Simulation summary

Q: What does HSE06 give for BeGaAlSe4 [I-4] (+0.8% biaxial strain in the (001) plane)?
A: The lowest zone-center optical phonon frequency (negative if imaginary) is 96.14 1/cm.

Task: estimate the PET-OMAD-S (machine-learned potential) result for In<sub>2</sub>GaBi<sub>3</sub> [Cm].
Answer: lowest zone-center optical phonon frequency (negative if imaginary) 13.57 1/cm

Task: estimate the PET-OMAD-S (machine-learned potential) result for Ge3Si6C [R3m].
Answer: lowest zone-center optical phonon frequency (negative if imaginary) 56.13 1/cm

Q: What does r2SCAN give for wurtzite CdTe [P6<sub>3</sub>mc]?
A: The lowest zone-center optical phonon frequency (negative if imaginary) is 28.33 1/cm.

Q: What does PET-MAD-S 1.6 (machine-learned potential) give for Y<sub>3</sub>AuCu<sub>2</sub> [P4/mmm]?
A: The lowest zone-center optical phonon frequency (negative if imaginary) is 52.68 1/cm.

Task: estimate the r2SCAN result for HgHfF<sub>6</sub> [Fm-3m].
Answer: lowest zone-center optical phonon frequency (negative if imaginary) -33.07 1/cm

Task: estimate the CHGNet 0.3.0 (machine-learned potential) result for Cr3Si-type V<sub>3</sub>Pt (+2.4% biaxial strain in the (001) plane, other dimensions held).
Answer: lowest zone-center optical phonon frequency (negative if imaginary) -32.14 1/cm

Task: estimate the PBEsol result for M'-YTaO4 [P2/c] (-0.5% biaxial strain in the (010) plane).
Answer: lowest zone-center optical phonon frequency (negative if imaginary) 119.6 1/cm, one-third of the trace of the high-frequency dielectric tensor 4.695 and long-wavelength index of refraction (isotropic average) 2.167